DFT results

Task: estimate the r²SCAN+U result for AgCoScF6 (space group P-31c).
Answer: m_h* (ab plane) 17 mₑ and m*_h,∥c 5.3 mₑ

Task: estimate the r²SCAN+rVV10 result for Mg4Te3S (space group Pmm2).
Answer: a-axis hole effective mass 0.28 mₑ, m*_h,∥c 1.5 mₑ and hole effective mass along the b axis 4.1 mₑ

Q: What does r²SCAN+rVV10 give for Cs2VTe3 (space group Cmcm)?
A: The m*_h,∥c is 0.28 mₑ.

Task: estimate the r2SCAN result for Ca3Ge2As4 (space group P21/c).
Answer: hole effective mass at 12° from [101] 0.44 mₑ, hole effective mass along the b axis 0.54 mₑ and hole effective mass at 12° from [10−1] 1.0 mₑ